amorphous Ga-Zn oxide (Ga:Zn = 1:1), Ga atom (bonded to 4 O; 3.81 Å from the defect) at interstitial H (charge +1; as a hydroxyl; nearest metals Ga at 2.4 Å, Zn at 2.7 Å, Ga at 2.8 Å, Zn at 2.8 Å and Ga at 3.4 Å)
functional: HSE06 on r²SCAN geometries
remark: such values missed their lab check; a learned potential made the glass
C_Q (e²qQ/h) of ⁷¹Ga: -21.1 MHz

amorphous In-Ga oxide (In:Ga = 1:5), Ga atom (bonded to 5 O; 3.56 Å from the defect) at an O vacancy (charge +2; the missing O was bonded to 3 Ga; nearest metals Ga at 1.6 Å, Ga at 2.4 Å, Ga at 3.1 Å, In at 3.3 Å and Ga at 3.6 Å)
functional: LAK on r²SCAN geometries
remark: such values missed their lab check; a learned potential made the glass; includes a lasting rearrangement of the glass
C_Q (e²qQ/h) of ⁷¹Ga: -13.3 MHz

amorphous gallium zinc oxide with an atomic Ga:Zn ratio of 5:1, Ga atom (bonded to 4 O; 3.75 Å from the defect) at an O vacancy holding two H (charge 0; as two H on metals; the missing O was bonded to 3 Ga; nearest metals Ga at 1.8 Å, Ga at 2.1 Å, Ga at 2.2 Å, Ga at 3.1 Å and Zn at 3.4 Å)
functional: LAK on r²SCAN geometries
remark: such values missed their lab check; a learned potential made the glass
C_Q (e²qQ/h) of ⁷¹Ga: -16.3 MHz

amorphous InGaZnO4, Ga atom (neighbours O at 1.91, 1.93, 2.05, 2.07 and 2.13 Å; H at 1.62 Å; nearest metal In at 2.97 Å; 1.62 Å from the defect) at an O vacancy with one H 3.5 Å away (charge -1; as H on metal; the missing O was bonded to 3 In and 1 Ga; the metals nearest to the vacant site are In at 1.6 Å, In at 1.8 Å, In at 2.2 Å, Zn at 3.5 Å and Ga at 3.6 Å)
functional: r²SCAN
remark: such values missed their lab check; a learned potential made the glass; metals trap two of the electrons, and in HSE06 such forms are almost never as stable as charge +1; the sign means little, as η is near 1
C_Q (e²qQ/h) of ⁷¹Ga: 19.2 MHz
asymmetry parameter of the nuclear quadrupole interaction: 0.97

amorphous Ga-Zn oxide (Ga:Zn = 1:2), Ga atom (bonded to 4 O at 1.83 to 1.87 Å) (the 3rd highest in coupling of 3 such), defect-free, quenched sample 5
functional: r²SCAN with semicore states
remark: such values missed their lab check; a learned potential made the glass; the sign means little, as η is near 1
C_Q (e²qQ/h) of ⁷¹Ga: -9.7 MHz

amorphous indium gallium oxide with an atomic In:Ga ratio of 1:2, Ga atom (bonded to 5 O; 3.73 Å from the defect) at interstitial H (charge -1; as a hydroxyl; nearest metals Ga at 2.3 Å, In at 2.5 Å, In at 2.5 Å, In at 2.8 Å and Ga at 3.1 Å)
functional: r²SCAN
remark: such values missed their lab check; a learned potential made the glass; metals trap two of the electrons, and in HSE06 such forms are almost never as stable as charge +1; includes a lasting rearrangement of the glass
C_Q (e²qQ/h) of ⁷¹Ga: -20.7 MHz
asymmetry parameter of the nuclear quadrupole interaction: 0.63

amorphous phase of In-Ga-Zn-O with 2:1:2 cation stoichiometry, Ga atom (bonded to 4 O; 2.72 Å from the defect) at interstitial H (charge -1; as a hydroxyl; nearest metals In at 2.6 Å, In at 2.7 Å, Ga at 2.7 Å, In at 2.8 Å and In at 3.0 Å)
functional: r²SCAN
remark: such values missed their lab check; a learned potential made the glass; it may ionize in a larger cell; metals trap two of the electrons, and in HSE06 such forms are almost never as stable as charge +1; includes a lasting rearrangement of the glass
C_Q (e²qQ/h) of ⁷¹Ga: 32.6 MHz
asymmetry parameter of the nuclear quadrupole interaction: 0.28

amorphous gallium zinc oxide with an atomic Ga:Zn ratio of 2:1, Ga atom (bonded to 4 O; 2.06 Å from the defect) at an O vacancy (charge +2; the missing O was bonded to 3 Ga; nearest metals Ga at 1.9 Å, Ga at 1.9 Å, Ga at 2.1 Å, Ga at 3.2 Å and Zn at 3.5 Å)
functional: r²SCAN
remark: such values missed their lab check; a learned potential made the glass; includes a lasting rearrangement of the glass; the sign means little, as η is near 1
C_Q (e²qQ/h) of ⁷¹Ga: -18.6 MHz
asymmetry parameter of the nuclear quadrupole interaction: 0.98

amorphous phase of In-Ga-Zn-O with 2:3:1 cation stoichiometry, Ga atom (bonded to 5 O at 1.84 to 2.13 Å), defect-free, quenched sample 6
functional: r²SCAN with semicore states
remark: such values missed their lab check; a learned potential made the glass
C_Q (e²qQ/h) of ⁷¹Ga: 10.2 MHz

amorphous indium gallium oxide with an atomic In:Ga ratio of 1:1, Ga atom (bonded to 4 O; 3.04 Å from the defect) at an O vacancy (charge +2; the missing O was bonded to 2 In and 1 Ga; nearest metals In at 2.1 Å, In at 2.7 Å, Ga at 3.0 Å, Ga at 3.0 Å and Ga at 3.2 Å)
functional: r²SCAN
remark: such values missed their lab check; a learned potential made the glass; includes a lasting rearrangement of the glass
C_Q (e²qQ/h) of ⁷¹Ga: -14.8 MHz
asymmetry parameter of the nuclear quadrupole interaction: 0.40

amorphous phase of In-Ga-Zn-O with 1:1:2 cation stoichiometry, Ga atom (with a share of the trapped electrons; neighbours O at 1.89, 1.90 and 1.91 Å; nearest metal In at 2.66 Å; 1.63 Å from the defect) at an O vacancy holding one H (charge -1; as H on metal; the missing O was bonded to 1 In, 1 Ga and 2 Zn; nearest metals In at 1.6 Å, Ga at 1.6 Å, Zn at 2.5 Å, Ga at 2.9 Å and Zn at 2.9 Å)
functional: LAK on r²SCAN geometries
remark: such values missed their lab check; a learned potential made the glass; metals trap two of the electrons, and in HSE06 such forms are almost never as stable as charge +1
C_Q (e²qQ/h) of ⁷¹Ga: -15.6 MHz
asymmetry parameter of the nuclear quadrupole interaction: 0.64

amorphous phase of In-Ga-Zn-O with 1:4:1 cation stoichiometry, Ga atom (bonded to 4 O; 3.05 Å from the defect) at an O vacancy with one H 2.5 Å away (charge +1; as H on metal; the missing O was bonded to 3 Ga; the metals nearest to the vacant site are Ga at 1.8 Å, Ga at 2.2 Å, Ga at 2.3 Å, Zn at 2.8 Å and Ga at 3.1 Å)
functional: LAK on r²SCAN geometries
remark: such values missed their lab check; a learned potential made the glass
C_Q (e²qQ/h) of ⁷¹Ga: -14.2 MHz

amorphous Ga2O3, Ga atom (neighbours O at 1.85, 1.92, 1.92, 1.97 and 2.22 Å; nearest metal Ga at 2.95 Å; 3.56 Å from the defect) at an O vacancy (charge +2; the missing O was bonded to 3 Ga; nearest metals Ga at 1.6 Å, Ga at 2.1 Å, Ga at 2.2 Å, Ga at 3.1 Å and Ga at 3.3 Å)
functional: LAK on r²SCAN geometries
remark: such values missed their lab check; a learned potential made the glass; includes a lasting rearrangement of the glass
C_Q (e²qQ/h) of ⁷¹Ga: 27.2 MHz
asymmetry parameter of the nuclear quadrupole interaction: 0.10

amorphous phase of In-Ga-Zn-O with 1:3:6 cation stoichiometry, Ga atom (with a share of the trapped electrons; neighbours O at 1.89, 1.92 and 1.93 Å; nearest metal Zn at 2.37 Å; 3.08 Å from the defect) at an O vacancy holding one H (charge -1; as H on metal; the missing O was bonded to 2 Ga and 2 Zn; nearest metals Zn at 1.8 Å, Zn at 2.2 Å, Ga at 2.7 Å, Ga at 3.1 Å and Ga at 3.4 Å)
functional: HSE06 on r²SCAN geometries
remark: such values missed their lab check; a learned potential made the glass; it may ionize in a larger cell; metals trap two of the electrons, and in HSE06 such forms are almost never as stable as charge +1
C_Q (e²qQ/h) of ⁷¹Ga: -23.0 MHz
asymmetry parameter of the nuclear quadrupole interaction: 0.35

amorphous phase of In-Ga-Zn-O with 1:2:1 cation stoichiometry, Ga atom (bonded to 4 O; 2.55 Å from the defect) at interstitial H (charge -1; as H on metal; nearest metals Zn at 1.7 Å, Ga at 1.9 Å, Zn at 2.4 Å, Ga at 2.5 Å and In at 3.4 Å)
functional: r²SCAN
remark: such values missed their lab check; a learned potential made the glass; usually not the lowest form at this charge
C_Q (e²qQ/h) of ⁷¹Ga: 17.1 MHz
asymmetry parameter of the nuclear quadrupole interaction: 0.84